{"formula": "Ta diffusion along the coincidence interface of Ru(0001) with Si-terminated 3C-SiC(111)", "case": "4:3 heterointerface supercell, azimuthal angle 30°, misfit strain of 1.4% and 1.4% accommodated in SiC", "xc": "DFT (PBEsol)", "remark": "the same calculation in r2SCAN missed its lab check; an idealized interface", "ΔE_sub of Ta relative to the most stable Ta state there [eV]": 0.00, "energy of the Ta_Ru–V_Ru pair relative to the most stable Ta state there [eV]": 2.17}
{"formula": "Ta diffusion along the coincidence interface of Cu(111) with Si-terminated 3C-SiC(111)", "case": "matched at 13:9 surface cells, rotated by 13.9°, SiC strained by -1.4% and -1.4%", "xc": "DFT (r2SCAN)", "remark": "this method missed its lab check; an idealized interface", "ΔE_sub of Ta relative to the most stable Ta state there [eV]": 0.00, "energy of the Ta_Cu–V_Cu pair relative to the most stable Ta state there [eV]": 0.89}
{"formula": "Ta diffusion along the coincidence interface of Rh(111) with Si-terminated 3C-SiC(111)", "case": "matched at 4:3 surface cells, rotated by 30°, SiC strained by 0.7% and 0.7%", "xc": "DFT (r2SCAN)", "remark": "this method missed its lab check; an idealized interface", "ΔE_sub of Ta relative to the most stable Ta state there [eV]": 0.00, "energy of the Ta_Rh–V_Rh pair relative to the most stable Ta state there [eV]": 1.19}